{"compound": "wurtzite AlN alloyed with Y at 16.7% of the cation sites", "system": "σ = 0, monodomain, single SQS configuration, Al40Y8N48", "method": "DFT (LDA)", "remark": "not checked against measurements", "stiffness tensor element c11 [GPa]": 312, "stiffness tensor element c12 [GPa]": 144, "stiffness tensor element c13 [GPa]": 124, "stiffness tensor element c33 [GPa]": 278, "stiffness tensor element c44 [GPa]": 92}
{"compound": "hexagonal wurtzite AlN with a cation-site Zn fraction of 2.08% and an anion-site O fraction of 2.08%", "system": "σ = 0, monodomain, single SQS configuration, Al47ZnN47O", "method": "r2SCAN+rVV10", "remark": "not checked against measurements", "stiffness tensor element c11 [GPa]": 401, "stiffness tensor element c12 [GPa]": 139, "stiffness tensor element c13 [GPa]": 107, "stiffness tensor element c33 [GPa]": 381, "stiffness tensor element c44 [GPa]": 120}
{"compound": "Ce-substituted Pca2₁ HfO2, 6.25% of cation sites", "system": "(111) thin film under -1% epitaxial strain, equal biaxial, one Hf30Ce2O64 SQS supercell, single-domain, Cartesian 1 along the longest lattice vector of the polar cell, 3 along +P with fluorite as the zero of polarization", "method": "r2SCAN+rVV10", "remark": "not checked against measurements", "stiffness tensor element c11 [GPa]": 419, "stiffness tensor element c22 [GPa]": 417, "stiffness tensor element c33 [GPa]": 402, "stiffness tensor element c23 [GPa]": 143, "stiffness tensor element c13 [GPa]": 133, "stiffness tensor element c12 [GPa]": 171}
{"compound": "wurtzite GaN alloyed with Lu at 33.3% of the cation sites", "system": "σ = 0, monodomain, single SQS configuration, Ga32Lu16N48", "method": "DFT (LDA)", "remark": "not checked against measurements", "stiffness tensor element c11 [GPa]": 264, "stiffness tensor element c12 [GPa]": 138, "stiffness tensor element c13 [GPa]": 126, "stiffness tensor element c33 [GPa]": 226, "stiffness tensor element c44 [GPa]": 69}
{"compound": "wurtzite Al0.67Sc0.33N:Si with 6.25% cation-site substitution and 2.08% of cation sites vacant for charge compensation", "system": "σ = 0, monodomain, single SQS configuration, Al28Sc16Si3N48", "method": "DFT-HSE06", "remark": "not checked against measurements", "stiffness tensor element c11 [GPa]": 306, "stiffness tensor element c12 [GPa]": 142, "stiffness tensor element c13 [GPa]": 124, "stiffness tensor element c33 [GPa]": 204, "stiffness tensor element c44 [GPa]": 95}
{"compound": "Pca2₁ HfO2 with 6.25% Gd on cation sites and 3.12% F on anion sites", "system": "fully relaxed, one Hf30Gd2O62F2 special quasirandom structure (SQS), single-domain, x_1 along the long axis and x_3 along P, with P referenced to fluorite", "method": "DFT-r2SCAN", "remark": "not checked against measurements", "stiffness tensor element c11 [GPa]": 361, "stiffness tensor element c22 [GPa]": 401, "stiffness tensor element c33 [GPa]": 397, "stiffness tensor element c23 [GPa]": 132, "stiffness tensor element c13 [GPa]": 108, "stiffness tensor element c12 [GPa]": 142}
{"compound": "wurtzite AlN alloyed with Nd at 8.33% of the cation sites", "system": "σ = 0, monodomain, single SQS configuration, Al44Nd4N48", "method": "DFT (LDA)", "remark": "not checked against measurements", "stiffness tensor element c11 [GPa]": 338, "stiffness tensor element c12 [GPa]": 141, "stiffness tensor element c13 [GPa]": 117, "stiffness tensor element c33 [GPa]": 326, "stiffness tensor element c44 [GPa]": 97}
{"compound": "polar orthorhombic (Pca21) Hf0.5Zr0.5O2 with Ti on 6.25% of the cation sites", "system": "(111) film at +3% biaxial strain, one quasi-random Hf15Zr15Ti2O64 cell, single domain, axis 1 the long one and 3 along the polarization as counted from fluorite", "method": "DFT (LDA)", "remark": "not checked against measurements; linear only in small strains", "stiffness tensor element c11 [GPa]": 216, "stiffness tensor element c22 [GPa]": 341, "stiffness tensor element c33 [GPa]": 355, "stiffness tensor element c23 [GPa]": 93, "stiffness tensor element c13 [GPa]": 44, "stiffness tensor element c12 [GPa]": 55}